Calculated properties

Compound & Space group & Method & Result & experiment \\
\hline
lithium nitridoferrate(II) & P-1 & DFT-r2SCAN & single-axis rms displacement u$_{rms}$ (Li, 298 K) 0.129 Å; single-axis rms displacement u$_{rms}$ (Fe, 298 K) 0.094 Å; single-axis rms displacement u$_{rms}$ (N, 298 K) 0.102 Å & - \\
CrB-type tantalum monoboride & - & PBEsol+SOC & electron-phonon resistivity at 300 K 10.0 μΩ-cm & resistivity 100 μΩ cm (rhombic) \\